Within r2SCAN with HSE06 band edges, antisite Mg on the Cu sublattice (MgCu) in CuMgAs (P4/nmm, #129) (in the growth that favours it most) (remark: further charges may be stable) is found to have a defect formation energy E^f for a mid-gap Fermi level of 1.23 eV.
Antisite N on the O sublattice (NO) in γ-tantalum oxynitride (site 4i at 0.36 0 0.79, in the growth that favours it most) was studied in r2SCAN with HSE06 band edges, where its defect formation energy E^f for a mid-gap Fermi level equals 1.24 eV.
Within r2SCAN with HSE06 band edges, a P vacancy (VP) in ordered CdSn₀.₅Si₀.₅P₂ (I-4, #82) (in the growth that favours it most) is found to have a defect formation energy E^f for a mid-gap Fermi level of 1.88 eV.
Within r2SCAN with HSE06 band edges, a Ho-on-Cd substitution (HoCd) in GaCdON (Pca2₁, #29) (in equilibrium with the phases into which the crystal would decompose) is found to have a defect formation energy E^f for a mid-gap Fermi level of 0.44 eV.
Sr on Mg's site in SrMgGe (Pnma) (in the growth that favours it most) was studied in r2SCAN with HSE06 band edges, where its defect formation energy E^f for a mid-gap Fermi level equals 0.59 eV.
Within r2SCAN with HSE06 band edges, an O-on-Bi substitution (OBi) in cubic antiperovskite BiCa₃N (in the growth that favours it most) is found to have a defect formation energy E^f for a mid-gap Fermi level of 2.53 eV.
Within r2SCAN with HSE06 band edges, antisite Ga on the Se sublattice (GaSe) in chalcopyrite silver gallium selenide (I-42d, #122) (in the growth that favours it most) (remark: further charges may be stable) is found to have a defect formation energy E^f for a mid-gap Fermi level of 2.33 eV.
Within r2SCAN+rVV10 with HSE06 band edges, a Si-on-Al substitution (SiAl) in Al₂Cs₃Sb₃ (P2₁/m, #11) (in the growth that favours it most) is found to have a defect formation energy E^f for a mid-gap Fermi level of 0.79 eV.
Within r2SCAN+rVV10 with HSE06 band edges, a P-on-S substitution (PS) in CdI2-type hafnium disulfide (in the growth that favours it most) is found to have a defect formation energy E^f for a mid-gap Fermi level of 1.65 eV.
Within r2SCAN with HSE06 band edges, Mg vacancy in Mg2GeO4 (Pnma) (site 4a at 0 0 0, in the growth that favours it most) is found to have a defect formation energy E^f for a mid-gap Fermi level of 2.83 eV.
Interstitial H in Pb6B10O21 (P-1) (in the growth that favours it most) was studied in r2SCAN with HSE06 band edges, where its defect formation energy E^f for a mid-gap Fermi level equals 0.95 eV.
H in an interstitial position (Hᵢ) in Ag₂SrSiS₄ (I222, #23) (in the growth that favours it most) was studied in r2SCAN with HSE06 band edges, where its defect formation energy E^f for a mid-gap Fermi level equals 1.51 eV.
A Si-on-Al substitution (SiAl) in TiSi2-type Al₂Ru (in the growth that favours it most) was studied in r2SCAN with HSE06 band edges, where its defect formation energy E^f for a mid-gap Fermi level equals 0.22 eV.
H in an interstitial position (Hᵢ) in Ag₄K₂S₃ (C2/m, #12) (in the growth that favours it most) was studied in r2SCAN with HSE06 band edges (remark: further charges may be stable), where its defect formation energy E^f for a mid-gap Fermi level equals 1.10 eV.
Within r2SCAN with HSE06 band edges, a Zr-on-Y substitution (ZrY) in Y₃O₄Br (Cmcm, #63) (site 4c at 0 0.38 0.25, in the growth that favours it most) (remark: further charges may be stable) is found to have a defect formation energy E^f for a mid-gap Fermi level of -1.23 eV.
Within r2SCAN with HSE06 band edges, F on S's site in AgHg2GaS4 (I-42m) (in the growth that favours it most) (remark: further charges may be stable) is found to have a defect formation energy E^f for a mid-gap Fermi level of 0.42 eV.